Calculated properties

monoclinic Al(NO3)2F (space group C2/c)
functional: r²SCAN+rVV10
calculated bandgap energy: 4.10 eV

triclinic Zn3CoTaN4 (space group P-1)
functional: r2SCAN
remark: the magnetic order is undecided
largest atomic magnetic moment: 2.01 μB
spontaneous magnetization: 0.22 T